Computed values

ZnCu3O4 in Pm-3n / SevenNet-l3i5 (machine-learned potential) (remark: without LO-TO splitting) / highest zone-center phonon frequency: 531 cm⁻¹
Li2SnBr6 in P-31m / r²SCAN+D3(BJ) (remark: without LO-TO splitting) / highest zone-center phonon frequency: 288 cm⁻¹
TaCo₂ in Fd-3m / MACE-MPA-0 (machine-learned potential) (remark: without LO-TO splitting) / highest zone-center phonon frequency: 339 cm⁻¹
La₃Al₁₅Ti₅O₃₇ in Cc / PBEsol (remark: without LO-TO splitting) / highest zone-center phonon frequency: 903 cm⁻¹
TaRu4Al3 in P4/mmm / PBEsol (remark: without LO-TO splitting) / highest zone-center phonon frequency: 352 cm⁻¹
Sc4AgNi2Mg in R-3m / PET-OMat-S (machine-learned potential) (remark: without LO-TO splitting) / highest zone-center phonon frequency: 300 cm⁻¹
TiNi3Al5 in Imm2 / SevenNet-l3i5 (machine-learned potential) (remark: without LO-TO splitting) / highest zone-center phonon frequency: 326 cm⁻¹
LaHfNbO₆ in P312 / MACE-MPA-0 (machine-learned potential) (remark: without LO-TO splitting) / highest zone-center phonon frequency: 684 cm⁻¹
CaCoCuSi₂ in I-4m2 / PBEsol (remark: without LO-TO splitting) / highest zone-center phonon frequency: 367 cm⁻¹
As₄Te₂S in R-3m / rVV10 (remark: without LO-TO splitting) / highest zone-center phonon frequency: 243 cm⁻¹
Sr3Al2O6 in I4/mmm / SevenNet-0 (machine-learned potential) (remark: without LO-TO splitting) / highest zone-center phonon frequency: 703 cm⁻¹
Ti₂MoPd in P4/mmm / HSE06 (remark: without LO-TO splitting) / highest zone-center phonon frequency: 306 cm⁻¹
CuTlTe₂ in P-4m2 / PBEsol+D3(BJ) (remark: without LO-TO splitting) / highest zone-center phonon frequency: 192 cm⁻¹
Mo₂CoPt₂CuAl₂ in P-4m2 / MACE-MPA-0 (machine-learned potential) (remark: without LO-TO splitting) / highest zone-center phonon frequency: 330 cm⁻¹
Mn₂V₃Pt₂Ni₃ in P4/mmm / PET-OMat-S (machine-learned potential) (remark: without LO-TO splitting) / highest zone-center phonon frequency: 274 cm⁻¹
EuCu₂Ga₂ in P4/nmm / PBEsol (remark: without LO-TO splitting) / highest zone-center phonon frequency: 223 cm⁻¹